Calculated properties

melt-quenched amorphous InGaZnO4 (quench rate 270 K/ps), O atom (neighbours Zn at 2.00 Å (which has 4 O), Ga at 2.00 Å (5 O), In at 2.12 Å (6 O), Zn at 2.22 Å (4 O)), defect-free, quenched sample 4, rearranged to a lower form, 1 eV broadening, energy scale calibrated to ZnO's measured peak / LAK with a full core hole on r2SCAN geometries (remark: not checked against measurements; a learned potential made the glass) / oxygen K-edge photoabsorption cross section at peak 1 of 3 1.00 Mb / O K-edge absorption cross section at the 2nd of 3 peaks 0.82 Mb / O K-edge XANES peak cross-section (peak 3 of 3) 0.84 Mb